We ran r2SCAN meta-GGA on NbNa₂OF₅ (Cm) and found that its conduction-band density-of-states effective mass is 23 mₑ, its effective conduction band density of states (300 K) is 2.8e+21 cm⁻³, its splitting between the lowest and second-lowest conduction bands is 0.94 eV, its effective mass of a hole (m*_h) is 11 mₑ, its DOS effective mass m*_DOS (holes) is 15 mₑ and its effective density of states at the valence band edge at 300 K is 1.5e+21 cm⁻³.
We ran r2SCAN meta-GGA on RhCo₂YSi₂ (Imma) and found that its K_0 is 187 GPa.